Computed values

* Sc11Sb3O24 (space group #1): r2SCAN hole mass (at 4° from a) 2.5 m_e, hole mass (at 14° from b) 7.5 m_e, hole mass (at 2° from the normal to the ab plane) 10 m_e
* C8H8N2O (space group #2): r2SCAN+rVV10 hole mass (at 9° from b) 1.9 m_e, hole mass (at 9° from a) 3.7 m_e
* RbAlS3 (space group #9): r2SCAN+rVV10 hole mass (along a) 1.4 m_e, hole mass (along b) 1.6 m_e, hole mass (normal to the ab plane) 2.8 m_e
* hexagonal NiSe (space group P63/mmc): r2SCAN hole mass (in the ab plane) 0.85 m_e, hole mass (along c) 0.29 m_e